Simulation summary

| compound | symmetry | functional | zero-point renormalization of the band gap at fixed lattice parameters (r2SCAN phonons) [meV] | vibrational correction to Eg at 300 K and fixed lattice constants from r2SCAN lattice dynamics [meV] |
|---|---|---|---|---|
| scandium orthoaluminate perovskite | - | r2SCAN's harmonic phonons | -657 | -730 |
| RbSbS3 | P21 | r2SCAN's harmonic phonons | -142 | -341 |